Simulation summary

When tetragonal Ti₄CuGa₅ (P4/m, tetragonal) is calculated with PET-OMAD-S (machine-learned potential), the elastic stiffness coefficient c44 is 81.04 GPa, the Hill-averaged Poisson ratio is 0.285, the longitudinal sound velocity vl (polycrystalline) is 5.295 km/s, the polycrystalline transverse sound velocity is 2.905 km/s and the Debye temperature (elastic) is 392.7 K.

We ran PET-OMat-S (machine-learned potential) on tetragonal YMnPdSi₂ (I4̄m2, tetragonal) and found that its elastic stiffness coefficient c44 is 65.19 GPa, its Hill-averaged Poisson ratio is 0.213, its longitudinal sound velocity vl (polycrystalline) is 5.076 km/s, its polycrystalline transverse sound velocity is 3.067 km/s and its Debye temperature (elastic) is 394.5 K.

When tetragonal LaSbO₄ (I4₁/a, tetragonal) is calculated with SevenNet-0 (machine-learned potential), the elastic stiffness coefficient c44 is 27.21 GPa, the maximum zone-centre phonon frequency ω_max of the modelled cell is 689.9 cm-1, the Hill-averaged Poisson ratio is 0.373, the longitudinal sound velocity vl (polycrystalline) is 5.029 km/s, the polycrystalline transverse sound velocity is 2.265 km/s and the Debye temperature (elastic) is 310.1 K.

We ran PET-OMat-S (machine-learned potential) on LaRh2NiGa4 (R-3m) and found that its elastic stiffness coefficient c44 is 47.19 GPa, its Hill-averaged Poisson ratio is 0.324, its longitudinal sound velocity vl (polycrystalline) is 4.457 km/s, its polycrystalline transverse sound velocity is 2.273 km/s and its Debye temperature (elastic) is 293.3 K.

We ran PET-MAD-S 1.6 (machine-learned potential) on tetragonal Ag₆Al (I4/mmm, tetragonal) and found that its elastic stiffness coefficient c44 is 45.96 GPa, its Hill-averaged Poisson ratio is 0.339, its longitudinal sound velocity vl (polycrystalline) is 3.643 km/s, its polycrystalline transverse sound velocity is 1.798 km/s and its Debye temperature (elastic) is 233.6 K.

We ran PET-OMat-S (machine-learned potential) on Hf5ZrCo4 (P4/mmm) and found that its elastic stiffness coefficient c44 is 54.32 GPa, its Hill-averaged Poisson ratio is 0.328, its longitudinal sound velocity vl (polycrystalline) is 4.161 km/s, its polycrystalline transverse sound velocity is 2.107 km/s and its Debye temperature (elastic) is 273.2 K.

We ran MACE-MPA-0 (machine-learned potential) on MoNi2Al (P4/mmm) and found that its elastic stiffness coefficient c44 is 135.5 GPa, its Hill-averaged Poisson ratio is 0.314, its longitudinal sound velocity vl (polycrystalline) is 6.394 km/s, its polycrystalline transverse sound velocity is 3.328 km/s and its Debye temperature (elastic) is 477.6 K.

When tetragonal CaPdNiP₂ (I4̄m2, tetragonal) is calculated with MACE-MPA-0 (machine-learned potential), the elastic stiffness coefficient c44 is 46.30 GPa, the Hill-averaged Poisson ratio is 0.333, the longitudinal sound velocity vl (polycrystalline) is 5.517 km/s, the polycrystalline transverse sound velocity is 2.761 km/s and the Debye temperature (elastic) is 368.3 K.

When rhombohedral GaAl₃P₃Bi (R3m, rhombohedral) is calculated with PET-OMAD-S (machine-learned potential), the elastic stiffness coefficient c44 is 29.75 GPa, the Hill-averaged Poisson ratio is 0.288, the longitudinal sound velocity vl (polycrystalline) is 5.175 km/s, the polycrystalline transverse sound velocity is 2.822 km/s and the Debye temperature (elastic) is 330.6 K.

We ran EAM (force field) on hexagonal Ti₇Ni₃ (P6₃mc, hexagonal) and found that its elastic stiffness coefficient c44 is 23.88 GPa, its Hill-averaged Poisson ratio is 0.410, its longitudinal sound velocity vl (polycrystalline) is 5.110 km/s, its polycrystalline transverse sound velocity is 1.996 km/s and its Debye temperature (elastic) is 267.1 K.

We ran PET-MAD-S 1.6 (machine-learned potential) on HfTi2SiC4 (P3m1) and found that its elastic stiffness coefficient c44 is 57.80 GPa, its Hill-averaged Poisson ratio is 0.342, its longitudinal sound velocity vl (polycrystalline) is 6.580 km/s, its polycrystalline transverse sound velocity is 3.225 km/s and its Debye temperature (elastic) is 458.2 K.

We ran SevenNet-0 (machine-learned potential) on tetragonal Pd₄NiAl₅ (P4/mmm, tetragonal) and found that its elastic stiffness coefficient c44 is 45.09 GPa, its Hill-averaged Poisson ratio is 0.432, its longitudinal sound velocity vl (polycrystalline) is 4.982 km/s, its polycrystalline transverse sound velocity is 1.722 km/s and its Debye temperature (elastic) is 241.3 K.

When cubic CaLaCuGa (F4̄3m, cubic) is calculated with GGA-PBEsol, the elastic stiffness coefficient c44 is 33.60 GPa, the Hill-averaged Poisson ratio is 0.287, the longitudinal sound velocity vl (polycrystalline) is 3.999 km/s, the polycrystalline transverse sound velocity is 2.184 km/s and the Debye temperature (elastic) is 253.1 K.

When tetragonal ZnGa₂SiAs₄ (I4̄2m, tetragonal) is calculated with SevenNet-0+D3(BJ) (machine-learned potential), the elastic stiffness coefficient c44 is 28.25 GPa, the Hill-averaged Poisson ratio is 0.345, the longitudinal sound velocity vl (polycrystalline) is 4.339 km/s, the polycrystalline transverse sound velocity is 2.109 km/s and the Debye temperature (elastic) is 250.8 K.

When chalcopyrite MgSiAs₂ is calculated with PET-OMAD-S (machine-learned potential), the elastic stiffness coefficient c44 is 37.77 GPa, the Hill-averaged Poisson ratio is 0.327, the longitudinal sound velocity vl (polycrystalline) is 5.034 km/s, the polycrystalline transverse sound velocity is 2.554 km/s and the Debye temperature (elastic) is 298.0 K.

We ran PET-MAD-S 1.6 (machine-learned potential) on tetragonal Zr₅Se₄ (I4/m, tetragonal) and found that its elastic stiffness coefficient c44 is 43.27 GPa, its Hill-averaged Poisson ratio is 0.266, its longitudinal sound velocity vl (polycrystalline) is 4.527 km/s, its polycrystalline transverse sound velocity is 2.558 km/s and its Debye temperature (elastic) is 300.5 K.

When tetragonal MnFeAl (P4/nmm, tetragonal) is calculated with PET-OMat-S (machine-learned potential), the elastic stiffness coefficient c44 is 141.1 GPa, the Hill-averaged Poisson ratio is 0.256, the longitudinal sound velocity vl (polycrystalline) is 6.718 km/s, the polycrystalline transverse sound velocity is 3.848 km/s and the Debye temperature (elastic) is 559.7 K.

We ran GGA-PBEsol on rhombohedral CaYPTe (R3m, rhombohedral) and found that its elastic stiffness coefficient c44 is 46.21 GPa, its Hill-averaged Poisson ratio is 0.228, its longitudinal sound velocity vl (polycrystalline) is 4.981 km/s, its polycrystalline transverse sound velocity is 2.955 km/s and its Debye temperature (elastic) is 327.6 K.

We ran EAM (force field) on Au8Al (I4/mmm) and found that its elastic stiffness coefficient c44 is 38.93 GPa, its Hill-averaged Poisson ratio is 0.418, its longitudinal sound velocity vl (polycrystalline) is 3.269 km/s, its polycrystalline transverse sound velocity is 1.229 km/s and its Debye temperature (elastic) is 161.5 K.

When trigonal FrAgSnF₆ (P312, trigonal) is calculated with HSE06, the elastic stiffness coefficient c44 is 7.87 GPa, the Hill-averaged Poisson ratio is 0.349, the longitudinal sound velocity vl (polycrystalline) is 2.459 km/s, the polycrystalline transverse sound velocity is 1.184 km/s and the Debye temperature (elastic) is 139.1 K.

When Hf3Ti3CoSb2 (P-62m) is calculated with MACE-MPA-0 (machine-learned potential), the elastic stiffness coefficient c44 is 75.25 GPa, the Hill-averaged Poisson ratio is 0.320, the longitudinal sound velocity vl (polycrystalline) is 4.590 km/s, the polycrystalline transverse sound velocity is 2.360 km/s and the Debye temperature (elastic) is 294.4 K.

We ran EAM (force field) on Ag5Cu2 (R-3m) and found that its elastic stiffness coefficient c44 is 29.58 GPa, its Hill-averaged Poisson ratio is 0.366, its longitudinal sound velocity vl (polycrystalline) is 3.929 km/s, its polycrystalline transverse sound velocity is 1.808 km/s and its Debye temperature (elastic) is 241.3 K.

When tetragonal Fe₂PtPd (P4/mmm, tetragonal) is calculated with EAM (force field), the elastic stiffness coefficient c44 is 87.13 GPa, the Hill-averaged Poisson ratio is 0.366, the longitudinal sound velocity vl (polycrystalline) is 4.508 km/s, the polycrystalline transverse sound velocity is 2.073 km/s and the Debye temperature (elastic) is 295.1 K.

When rhombohedral IrCo (R3m, rhombohedral) is calculated with SevenNet-l3i5 (machine-learned potential) (remark: not the ground state), the elastic stiffness coefficient c44 is 107.7 GPa and the Hill-averaged Poisson ratio is 0.309.